First-principles data

PBE+D3(BJ) run on SnGeSSe3 (space group P3m1), -1% [1-100] uniaxial strain finished: elastic strain energy = 0.798 meV per atom, stress along the uniaxial loading direction (positive for tension) = -0.959 GPa